First-principles data

Calculations on a surface Al atom (bonded to 3 O, and to C of the adsorbate; 0.1 Å below the adsorbate-free surface's top heavy atom) beside intact adsorbed GaMe3 on bare a-Al$_2$O$_3$ surface (adsorbate coverage of 0.90 per nm²) with r2SCAN ΔSCF on r2SCAN+rVV10 geometries (remark: its lab check passed, but had no case like this; one small patch, and a learned potential made the glass; partly dissociated, with a bond stretched by over 18%; at best metastable, as a reacted form is lower) yield a core-level Al 2p3/2 binding-energy shift (relative to the substrate's own line) of -0.75 eV, an initial-state part of the Al 2p3/2 shift (relative to the substrate's own line) of -0.85 eV and a final-state (screening) part of the Al 2p3/2 shift (relative to the substrate's own line) of 0.10 eV. With PBEsol ΔSCF on r2SCAN+rVV10 geometries, we obtain for an Al atom (bonded to 2 C and Cl, and to N of the surface) of intact adsorbed AlMe2Cl on AlN(10-10), with one NH2 on each top Al and one H on each top N (coverage 1.08 per nm²) (remark: not checked against measurements) a core-level Al 2p3/2 binding-energy shift (relative to Al bonded to 2 C and Cl in gaseous AlMe2Cl) of -3.17 eV.